Calculated properties

PBEsol predicts that a slab cut parallel to the (101) plane of Mn3N2 (about 11 Å thick, with Cd for the outermost Mn) (remark: doubtful) has a work function of 3.9 eV.